First-principles data

Within PET-OMat-S (machine-learned potential), HfPdAl (F-43m) is found to have a softest optical mode frequency at q = 0 (negative if unstable) of 154.2 1/cm.
SrZrO3 (R3m) was studied in DFT (PBE) (remark: doubtful), where its softest optical mode frequency at q = 0 (negative if unstable) equals 11.11 1/cm.
CuAu-ordered GaInSb₂ was studied in SevenNet-0+D3(BJ) (machine-learned potential), where its softest optical mode frequency at q = 0 (negative if unstable) equals 50.84 1/cm.
trigonal BaSi₂ (P3̄m1) was studied in DFT (PBEsol), where its softest optical mode frequency at q = 0 (negative if unstable) equals 143.7 1/cm.
Within DFT (PBE), AlB2-type ZrB2 (P6/mmm) is found to have a softest optical mode frequency at q = 0 (negative if unstable) of 448.4 1/cm.
Within MACE-MPA-0 (machine-learned potential), NbAlB₄ (Pmmm) is found to have a softest optical mode frequency at q = 0 (negative if unstable) of 161.5 1/cm.
KLiNb₂O₆ (R3) was studied in WC, where its softest optical mode frequency at q = 0 (negative if unstable) equals 61.10 1/cm.
CaMnSSe (R3m) was studied in PET-OMat-S (machine-learned potential) (remark: not the ground state), where its softest optical mode frequency at q = 0 (negative if unstable) equals 101.0 1/cm.
α-LiAlO₂ (R3̄m) (+2.4% axial strain along [11̄00] at fixed cross-section) was studied in DFT (PBE), where its softest optical mode frequency at q = 0 (negative if unstable) equals 205.7 1/cm.
Within PBE+D3(BJ), LiSbO₂ (P4mm) is found to have a softest optical mode frequency at q = 0 (negative if unstable) of 250.8 1/cm, a mean high-frequency relative permittivity of 5.718 and a long-wavelength refractive index n∞ averaged over polarisation directions of 2.391.
Within EAM (force field), Ti₂PdAg (Pmm2) is found to have a softest optical mode frequency at q = 0 (negative if unstable) of 72.46 1/cm.
Within DFT (PBEsol), SnSiO4 (Cmmm) (on the lattice of TiSiO4) is found to have a softest optical mode frequency at q = 0 (negative if unstable) of -37.86 1/cm.
Ir4GeSi3 (Pm) was studied in PET-OMat-S (machine-learned potential), where its softest optical mode frequency at q = 0 (negative if unstable) equals 83.41 1/cm.
PbSi₂CGe₂ (Imm2) was studied in DFT (PBE), where its softest optical mode frequency at q = 0 (negative if unstable) equals 40.43 1/cm.
Mg₂CdZn₅Se₈ (R3m) was studied in PET-OMat-S (machine-learned potential), where its softest optical mode frequency at q = 0 (negative if unstable) equals 21.16 1/cm.
RuPt2NiSi4 (Pm) was studied in MACE-MPA-0 (machine-learned potential), where its softest optical mode frequency at q = 0 (negative if unstable) equals 71.49 1/cm.
Within PET-OMAD-S (machine-learned potential), YSc3AlN5 (Cm) is found to have a softest optical mode frequency at q = 0 (negative if unstable) of 137.8 1/cm.
Within DFT (PBE), SnGeO₄ (Cmmm) ([001], [010] shear strain component = +1.8%) is found to have a softest optical mode frequency at q = 0 (negative if unstable) of 89.98 1/cm.
Hf₂ZrMoN₄ (P3m1) was studied in PET-OMAD-S (machine-learned potential), where its softest optical mode frequency at q = 0 (negative if unstable) equals 79.69 1/cm.
hcp Ti (ε_biax = +1.6% in the (0001) plane) was studied in PET-MAD-S 1.6 (machine-learned potential), where its softest optical mode frequency at q = 0 (negative if unstable) equals 113.0 1/cm.
In2AlN3 (Imm2) (-3.6% uniaxial strain along [001]) was studied in DFT (PBE), where its softest optical mode frequency at q = 0 (negative if unstable) equals 110.1 1/cm.
Within DFT (PBE), InGa₂As₃ (Imm2) (+4.5% axial strain along [001] at fixed cross-section) is found to have a softest optical mode frequency at q = 0 (negative if unstable) of 59.85 1/cm.
CaMgH4 (P21/m) was studied in PET-OMat-S (machine-learned potential), where its softest optical mode frequency at q = 0 (negative if unstable) equals 95.52 1/cm.
Within PET-OMat-S (machine-learned potential), Ti₂PtNiSi₄ (Pm) is found to have a softest optical mode frequency at q = 0 (negative if unstable) of 114.4 1/cm.
Within revPBE, GaTaC₂ (P6₃mc) is found to have a softest optical mode frequency at q = 0 (negative if unstable) of 53.85 1/cm.
Within SevenNet-0 (machine-learned potential), CoPt₂RuSi₄ (Pm) is found to have a softest optical mode frequency at q = 0 (negative if unstable) of 61.47 1/cm.
Ga₅P₂As₂Sb (Imm2) was studied in GFN1-xTB (tight binding), where its softest optical mode frequency at q = 0 (negative if unstable) equals 32.34 1/cm.
MgCdS₂ (P4/mmm) was studied in DFT (PBEsol), where its softest optical mode frequency at q = 0 (negative if unstable) equals 77.40 1/cm.
Within PET-MAD-S 1.6 (machine-learned potential), HfSi (Cmmm) (using the TiSi cell parameters) is found to have a softest optical mode frequency at q = 0 (negative if unstable) of 160.1 1/cm.
Within PET-MAD-S 1.6 (machine-learned potential), TiSn₃O₈ (Immm) (under uniaxial strain of -1.5% in the [100] direction) is found to have a softest optical mode frequency at q = 0 (negative if unstable) of 98.27 1/cm.
Within GFN1-xTB (tight binding), Ga₄P₃As (Amm2) is found to have a softest optical mode frequency at q = 0 (negative if unstable) of 61.03 1/cm.
Within PET-MAD-S 1.6 (machine-learned potential), cubic ZrN (ε_biax = -1.2% in the (001) plane) is found to have a softest optical mode frequency at q = 0 (negative if unstable) of 467.0 1/cm.